HfZr2Rh2NiAl3 [No. 38], (010) facet, t_film = 12.1 Å | WC (remark: doubtful: it includes the strain energy of another functional's geometry) | surface energy: 2.32 J/m2
Nb2Pt [No. 140], (101) facet, t_film = 8.0 Å | r2SCAN meta-GGA | surface energy: 2.46 J/m2
NiCu2Zn3 [P-3m1], (10-10) surface, 7.1 Å film | PET-OMat-S (machine-learned potential) | surface energy: 1.27 J/m2
BeHg3S4 [I-42m], (100) surface, 5.6 Å film | r2SCAN+D3(BJ) | surface energy: 0.78 J/m2
RbBS2 [R-3c], (11-20) surface, 7.9 Å film | DFT (PBEsol) | surface energy: 0.22 J/m2
In2Te3 [R-3c], (10-11) surface, 9.2 Å film | WC (remark: doubtful: it includes the strain energy of another functional's geometry) | surface energy: 0.06 J/m2
Ni5Al [P-62m], (10-10) surface, 7.4 Å film | r2SCAN+rVV10 (remark: doubtful: it includes the strain energy of another functional's geometry) | surface energy: 2.86 J/m2
ordered In0.5Al0.5Se [No. 160], (11-20) facet, t_film = 3.7 Å | DFT (PBEsol) | surface energy: 0.19 J/m2